compound	space group	case	method	remark	result
CSi4	I4_1/amd, tetragonal	-	r²SCAN	-	unit-cell parameter a 3.522 Å; c-axis lattice parameter 25.41 Å; ρ_calc 2.620 g/cc; average nearest-neighbor distance 2.123 Å; shortest interatomic distance d_min 2.026 Å
As2Ga6PSb3	Cm, monoclinic	-	r²SCAN	-	unit-cell parameter a 13.74 Å; b 4.151 Å; c-axis lattice parameter 11.71 Å
Al3Co2Cu	P4/mmm, tetragonal	-	r²SCAN	-	unit-cell parameter a 2.823 Å; c-axis lattice parameter 8.861 Å; ρ_calc 6.170 g/cc; average nearest-neighbor distance 2.462 Å; mean Co–neighbor distance (14 nearest neighbors) 2.625 Å
La4Pt3Zn	Pmm2, orthorhombic	Cd-for-Zn substitution, 1 in 4	r²SCAN	-	unit-cell parameter a 4.018 Å; b 4.625 Å; c-axis lattice parameter 11.22 Å; average distance from the dopant site to its 9 nearest neighbors 3.173 Å; volume change per atom 0.782 %
GaNi2O4	I4_1/amd, tetragonal	Co-for-Ni substitution, 1 in 8	r²SCAN	-	unit-cell parameter a 5.772 Å; c-axis lattice parameter 8.206 Å; average distance from the dopant site to its 6 nearest neighbors 1.910 Å; volume change per atom -0.486 %
Sr3Cu4As4	P-3m1	-	r²SCAN	-	unit-cell parameter a 4.173 Å; c-axis lattice parameter 15.73 Å
Co4InSe8	I-4m2, tetragonal	Te-for-Se substitution (3-fold site), 1 in 16	r²SCAN	-	unit-cell parameter a 7.260 Å; c-axis lattice parameter 10.27 Å; average distance from the dopant site to its 3 nearest neighbors 2.516 Å; volume change per atom 0.963 %
CoGeTa	F-43m, cubic	Ni-for-Co substitution, 1 in 8	r²SCAN	-	unit-cell parameter a 5.668 Å; average distance from the dopant site to its 8 nearest neighbors 2.472 Å; volume change per atom 0.264 %
GeSe2	I-42d	In substituting for Ge, 1 in 16	r²SCAN	-	unit-cell parameter a 5.918 Å; c-axis lattice parameter 9.653 Å; average distance from the dopant site to its 4 nearest neighbors 2.589 Å; volume change per atom -0.121 %
Au7In3	P-3c1, trigonal	Cu-for-Au substitution (next to 7 Au and 3 In), 1 in 42	r²SCAN	-	unit-cell parameter a 12.38 Å; c-axis lattice parameter 8.632 Å; average distance from the dopant site to its 10 nearest neighbors 2.833 Å; volume change per atom -0.413 %
Cd3InO6Sc	R3m, rhombohedral	Zn-for-Cd substitution (site 2 of 3), 1 in 12	r²SCAN	-	unit-cell parameter a 3.486 Å; c-axis lattice parameter 45.19 Å; average distance from the dopant site to its 4 nearest neighbors 1.988 Å; volume change per atom -1.478 %
FeMnNi4Pt2	Pmm2, orthorhombic	Pd-for-Pt substitution (next to 4 Mn, 6 Ni and 2 Pt), 1 in 8	r²SCAN	-	unit-cell parameter a 3.650 Å; b 3.709 Å; c-axis lattice parameter 7.312 Å; average distance from the dopant site to its 12 nearest neighbors 2.651 Å; volume change per atom -0.118 %
Al4As3Ga2P3	Pm, monoclinic	-	r²SCAN	-	unit-cell parameter a 6.820 Å; b 3.939 Å; c-axis lattice parameter 9.643 Å
InGaSSe	R3m	Co substituting for In (next to 1 Ga and 3 S), 25% Co	r²SCAN+D3(BJ)	-	unit-cell parameter a 3.772 Å; c-axis lattice parameter 46.15 Å; average distance from the dopant site to its 4 nearest neighbors 2.234 Å; volume change per atom -6.462 %
wurtz-stannite CdCu2S4Si	-	Se-for-Si substitution, 1 in 4	HSE	-	unit-cell parameter a 7.661 Å; b 6.574 Å; c-axis lattice parameter 6.329 Å; average distance from the dopant site to its 4 nearest neighbors 2.406 Å; volume change per atom 2.218 %
MgZn2WO6	R3	Al substituting for Zn (3-fold site), 1 in 8	r²SCAN	-	unit-cell parameter a 5.137 Å; c-axis lattice parameter 13.86 Å; average distance from the dopant site to its 3 nearest neighbors 1.865 Å; volume change per atom -0.817 %
MgS2SeZn2	Imm2, orthorhombic	Al-for-Mg substitution, 1 in 9	r²SCAN	-	unit-cell parameter a 3.938 Å; b 3.942 Å; c-axis lattice parameter 16.76 Å; average distance from the dopant site to its 4 nearest neighbors 2.367 Å; volume change per atom 0.271 %
ordered In0.75Ga0.25S	Pm, monoclinic	-	GGA-PBEsol	-	unit-cell parameter a 4.413 Å; b 3.866 Å; c-axis lattice parameter 10.43 Å
CaNb3O8	Cm	-	r²SCAN	-	unit-cell parameter a 13.21 Å; b 3.901 Å; c-axis lattice parameter 6.964 Å; ρ_calc 4.291 g/cc; average nearest-neighbor distance 1.938 Å; ∠(a, c) of the conventional cell 105.5 °
AlB6N4P3	R3m	-	r²SCAN	-	unit-cell parameter a 2.946 Å; c-axis lattice parameter 50.80 Å
Ti3Nb2W2N7	P3m1	Ta substituting for Nb (site 1 of 2), 16.7% Ta	r²SCAN	-	unit-cell parameter a 2.889 Å; c-axis lattice parameter 19.65 Å; average distance from the dopant site to its 6 nearest neighbors 2.208 Å; volume change per atom -0.025 %
B2Ir3Y	P6/mmm, hexagonal	-	GGA-PBEsol	-	unit-cell parameter a 5.415 Å; c-axis lattice parameter 3.125 Å
Au2Zr	I4/mmm, tetragonal	Cu-for-Au substitution, 1 in 18	r²SCAN	-	unit-cell parameter a 3.565 Å; c-axis lattice parameter 8.778 Å; average distance from the dopant site to its 10 nearest neighbors 2.878 Å; volume change per atom -0.808 %
Mg2Mo3O8	P63mc	Ge substituting for O (next to 2 Mg and 2 Mo), 1 in 16	GGA-PBEsol	doubtful: the cell's symmetry or starting geometry may have kept it from a lower structure	unit-cell parameter a 5.734 Å; c-axis lattice parameter 10.48 Å; average distance from the dopant site to its 4 nearest neighbors 2.051 Å; volume change per atom 1.305 %
InGa5Se2S4	Cm	-	HSE06+D3	-	unit-cell parameter a 16.32 Å; b 3.690 Å; c-axis lattice parameter 11.70 Å; ρ_calc 4.345 g/cc; average nearest-neighbor distance 2.377 Å; ∠(a, c) of the conventional cell 125.6 °
Mg3La4Y	P4/mmm	-	r²SCAN	-	unit-cell parameter a 3.958 Å; c-axis lattice parameter 16.67 Å
O5SrV2	P2_1/m, monoclinic	Rb-for-Sr substitution, 1 in 4	r²SCAN	-	unit-cell parameter a 5.209 Å; b 3.714 Å; c-axis lattice parameter 11.16 Å; average distance from the dopant site to its 8 nearest neighbors 2.796 Å; volume change per atom 1.575 %
HfS2Se4Sn2	P3m1, trigonal	Cl-for-S substitution (next to 3 Hf), 1 in 8	r²SCAN+D3(BJ)	-	unit-cell parameter a 3.751 Å; c-axis lattice parameter 18.41 Å; average distance from the dopant site to its 3 nearest neighbors 2.688 Å; volume change per atom -0.220 %
ordered Mg0.5Cd0.5S	Pmmn, orthorhombic	Se-for-S substitution (next to 4 Cd and 2 Mg), 1 in 16	r²SCAN	-	unit-cell parameter a 3.785 Å; b 5.346 Å; c-axis lattice parameter 7.598 Å; average distance from the dopant site to its 6 nearest neighbors 2.741 Å; volume change per atom 0.943 %
chalcopyrite ZnSnAs2	I-42d	W substituting for Zn, 25% W	r²SCAN	-	unit-cell parameter a 5.908 Å; c-axis lattice parameter 11.85 Å; average distance from the dopant site to its 4 nearest neighbors 2.412 Å; volume change per atom 2.255 %
Ru5Pt7	Cm	-	r²SCAN	-	unit-cell parameter a 11.66 Å; b 3.843 Å; c-axis lattice parameter 8.697 Å
F6PdTa	C2/m, monoclinic	-	r²SCAN+D3(BJ)	-	unit-cell parameter a 7.913 Å; b 5.942 Å; c-axis lattice parameter 5.362 Å; ρ_calc 5.630 g/cc; average nearest-neighbor distance 1.946 Å; ∠(a, c) of the conventional cell 110.1 °